{"formula": "YMg3N3", "sg": "P63/mmc", "xc": "HSE06", "calculated band gap [eV]": 3.05}
{"formula": "LiGaTe2", "sg": "P-4m2, no. 115", "experiment": "LiGaTe2 (chalcopyrite, I-42d): band gap = 2.41 eV (single crystal, 298 K)", "xc": "HSE06", "calculated band gap [eV]": 1.51}
{"formula": "WTeSe", "sg": "P6_3mc, no. 186", "xc": "DD-RSH-CAM with spin-orbit coupling", "calculated band gap [eV]": 1.12}
{"formula": "Mg2Ni2Al", "sg": "I4/mmm, no. 139", "xc": "r2SCAN", "calculated band gap [eV]": 0.00}
{"formula": "Ba2Sr2Be2(CN2)3N2", "sg": "P4/mbm, no. 127", "xc": "HSE06", "calculated band gap [eV]": 3.42}
{"formula": "Cs3InI4", "sg": "Im-3m, no. 229", "xc": "HSE06", "calculated band gap [eV]": 3.30}
{"formula": "In3Ga3As2Se6", "sg": "Pm, no. 6", "xc": "r2SCAN+rVV10", "calculated band gap [eV]": 0.73}
{"formula": "MgBeO2", "sg": "I-42d, no. 122", "xc": "r2SCAN", "calculated band gap [eV]": 5.55}
{"formula": "LiLuO2", "sg": "R-3m, no. 166", "xc": "GW (G₀W₀@r2SCAN)", "calculated band gap [eV]": 6.80}
{"formula": "Sr5Ru3H16", "sg": "Imm2, no. 44", "xc": "HSE06", "calculated band gap [eV]": 2.32}
{"formula": "Sn7Ge15IrO44(PO4)", "sg": "P1, no. 1", "case": "start: r²SCAN", "xc": "GW (G₀W₀@r2SCAN)", "calculated band gap [eV]": 2.83}
{"formula": "LuBiO4", "sg": "I4_1/amd, no. 141", "xc": "HSE06+D3", "calculated band gap [eV]": 2.49}
{"formula": "Be2GaSi2N5", "sg": "P2_1, no. 4", "xc": "r2SCAN", "calculated band gap [eV]": 5.36}
{"formula": "Ca2TeSe", "sg": "R-3m", "xc": "HSE06", "calculated band gap [eV]": 2.30}
{"formula": "LiDyO2", "sg": "P2_1/c, no. 14", "xc": "DD-RSH-CAM", "remark": "4f levels left out", "calculated band gap [eV]": 7.27}
{"formula": "Hf5Pt2Cu3In3Sn2", "sg": "R3m", "xc": "HSE06", "calculated band gap [eV]": 0.35}
{"formula": "Cu3ZnInSnO6", "sg": "P2_1, no. 4", "xc": "HSE06", "calculated band gap [eV]": 1.66}
{"formula": "Mg2Cd3TeS4", "sg": "I-4m2, no. 119", "xc": "HSE06", "calculated band gap [eV]": 1.77}
{"formula": "Na6Cd4(O2)(SO4)6", "sg": "P3, no. 143", "xc": "r2SCAN", "calculated band gap [eV]": 2.28}
{"formula": "NaZn2Ta2F15", "sg": "R-3c, no. 167", "xc": "HSE06", "calculated band gap [eV]": 7.27}
{"formula": "Sc2Al2C3", "sg": "R-3m, no. 166", "xc": "HSE06", "calculated band gap [eV]": 0.58}
{"formula": "Ti3TaO3N", "sg": "P-62m, no. 189", "xc": "r2SCAN", "calculated band gap [eV]": 0.00}
{"formula": "Nb20WO53", "sg": "P4/m, no. 83", "xc": "HSE06", "calculated band gap [eV]": 2.41}
{"formula": "Ba2HfTaO6", "sg": "P-3m1, no. 164", "xc": "r2SCAN", "calculated band gap [eV]": 0.00}
{"formula": "LiNbO2", "sg": "P63/mmc", "xc": "HSE06", "calculated band gap [eV]": 2.40}
{"formula": "Bi3Ga4S4", "sg": "P312, no. 149", "xc": "HSE06", "calculated band gap [eV]": 0.23}
{"formula": "Cu4ZnGa2GeS8", "sg": "P-42m", "xc": "r2SCAN+rVV10", "calculated band gap [eV]": 0.65}
{"formula": "Cs3TaTe4", "sg": "Pnma, no. 62", "xc": "r2SCAN+rVV10", "calculated band gap [eV]": 1.94}
{"formula": "PbCd15Ga16O16N16", "sg": "P1, no. 1", "xc": "HSE06", "calculated band gap [eV]": 1.38}
{"formula": "BaHg3ZnTe5", "sg": "P212121", "xc": "r2SCAN+rVV10", "calculated band gap [eV]": 0.47}
{"formula": "MoTe3O12", "sg": "P2_1, no. 4", "xc": "HSE06", "calculated band gap [eV]": 3.16}
{"formula": "ScAsS", "sg": "Cmce", "xc": "HSE06", "calculated band gap [eV]": 0.00}